With r2SCAN, we obtain for Co<sub>3</sub>WGe<sub>4</sub>(10-11) surface (space group R3) (remark: on the first side of (10−11), N next to Co and W, H to Co) a r2SCAN activation energy for NH<sub>3</sub> dissociation from the gas phase of 0.42 eV, a r2SCAN E<sub>act</sub> for NH<sub>3</sub>_ads dissociation of 1.28 eV, an E<sub>TS</sub>(NH<sub>3</sub> dissociation, r²SCAN) of 0.42 eV and a r2SCAN final-state (FS) energy of NH<sub>3</sub> split into neighbouring adsorbates of -0.49 eV.
With r2SCAN, we obtain for TaTbPr<sub>2</sub>N<sub>4</sub>(20-1) surface (space group C2/c) (remark: on (20−1), with the saddle 0.32 eV below the gas) a r2SCAN activation energy for NH<sub>3</sub> dissociation from the gas phase of 0.00 eV.
With r2SCAN, we obtain for the (101) surface of LaNiSn (space group Pnma) (remark: on (101), with the saddle 0.27 eV below the gas) a r2SCAN activation energy for NH<sub>3</sub> dissociation from the gas phase of 0.00 eV.
With r2SCAN, we obtain for Ba<sub>4</sub>GeO<sub>3</sub>(110) surface (space group Cmcm) (remark: on (110), with the saddle 0.40 eV below the gas) a r2SCAN activation energy for NH<sub>3</sub> dissociation from the gas phase of 0.00 eV.
With r2SCAN, we obtain for ordered Ba<sub>0.5</sub>Sr<sub>1.5</sub>Ge(100) surface (space group P2<sub>1</sub>/m) (remark: on (100), with the saddle 0.14 eV below the gas) a r2SCAN activation energy for NH<sub>3</sub> dissociation from the gas phase of 0.00 eV.
With r2SCAN, we obtain for CuCoLa<sub>2</sub>Ge<sub>2</sub>N<sub>2</sub>(111) surface (space group P-4m2) (remark: on (111), with the saddle 0.15 eV below the gas) a r2SCAN activation energy for NH<sub>3</sub> dissociation from the gas phase of 0.00 eV.
With r2SCAN, we obtain for Al<sub>2</sub>Ni<sub>4</sub>FeTi(112) surface (space group P4/mmm) (remark: on (112), with the saddle 0.49 eV below the gas) a r2SCAN activation energy for NH<sub>3</sub> dissociation from the gas phase of 0.00 eV.
Calculations on V<sub>2</sub>Ti<sub>3</sub>As<sub>3</sub>(0001) surface (space group P6<sub>3</sub>/mcm) with r2SCAN (remark: on (0001), with the saddle 0.24 eV below the gas) yield a r2SCAN activation energy for NH<sub>3</sub> dissociation from the gas phase of 0.00 eV.